According to r²SCAN+rVV10, SiMe2(NMe2)2 adsorbed on α-cristobalite SiO2(101) with 4.9 Si-CH3 per nm² (coverage 0.61 per nm², intact) has a smallest interatomic distance between non-bonded adsorbate N and surface H atoms of 2.47 Å and a largest change in Si-N bond length on adsorption of 0.012 Å. According to r²SCAN+rVV10, SiMe3(NHSiMe3) adsorbed on amorphous Si3N4 with 4.3 NH2 and 4.3 NH per nm² (not dissociated, surface concentration 0.86E14 cm-2) (remark: one small patch, and a learned potential made the glass; the surface is metastable, as it has a lower form) has a smallest interatomic distance between non-bonded adsorbate N and surface H atoms of 2.43 Å. According to r²SCAN+rVV10, pyridine adsorbed on diamond(100)-(2×1), with one H on each dimer atom (not dissociated, surface concentration 0.99E14 cm-2) has a smallest interatomic distance between non-bonded adsorbate N and surface H atoms of 2.74 Å. According to r²SCAN+rVV10, NEt3 adsorbed on Si(100)-(2×1), with one H on each dimer atom (not dissociated, surface concentration 0.85E14 cm-2) has a smallest interatomic distance between non-bonded adsorbate N and surface H atoms of 2.56 Å.